DFT results

Formula; Symmetry; System; Theory; Computed band gap [eV]; experimental value
tellurium dioxide; No. 15; [100]–[010] shear strain: +4.5%; r2SCAN+rVV10; 3.0; unstrained TeO2 (amorphous): optical gap = 3.79 eV (UV optical absorption)
Ag2Al2S2TeSe; No. 1; ordered, space group P1, 58% unlike pairs; HSE; 1.2; -
D03 triiron aluminide; -; -; HISS; 0.0; band gap = 0 eV (metallic, no gap)
LaAuZnSb2; No. 156; -; HSE; 0.2; -